First-principles data

Crystal  Case  Theory  Remark  Result
O in place of N in the a-HfO$_2$ stack between TiN(001) electrodes, with an added 5.2 O/nm²  electrode plane in contact with the oxide, interface 1, first shell of 1 Hf + 5 Ti, defect coverage 8.6×10¹³ cm⁻²  LAK  one site in one model; not checked against measurements  formation energy at the electrode's Fermi level (against O2 molecules and N2 molecules) -2.47 eV
interstitial O in a stack of amorphous ZrO2 between TiN(001) electrodes with 5.2 more O per nm²  1.7 Å from the electrode's outer plane at interface 2, 8.6×10¹³ per cm²  PBEsol  one site in one model; includes a wider rearrangement of the stack; not checked against measurements  formation energy at the electrode's Fermi level (against O2 molecules) -1.32 eV
Ti vacancy in a stack of orthorhombic Hf0.5Zr0.5O2 between TiN(111) electrodes  6.3×10¹³ cm⁻² in the electrode's outermost atomic plane at interface 1, on a site with bonds to 3 N, 1 O and 1 Zr  r2SCAN  one site in one model; the defect moves or rebonds away from this site; includes another atom's leaving its site; includes a wider rearrangement of the stack; not checked against measurements  formation energy at the electrode's Fermi level (against hcp Ti) 1.17 eV
vacancy on an O site in an Mo(110)/a-Al$_2$O$_3$/Mo(110) stack enriched by 6.2 O atoms per square nanometre  N = 8.9×10¹³ cm⁻², 1.2 Å from the electrode's outermost plane at interface 2, site with 1 Al and 3 Mo bonds  LAK  one site in one model; not checked against measurements  formation energy at the electrode's Fermi level (against O2 molecules) 4.17 eV; scavenging energy to move this site's O into the electrode (negative if favourable) (between the electrode's inner atoms) 3.15 eV; energy to move this site's O to the nearer interface (negative if favourable) 0.11 eV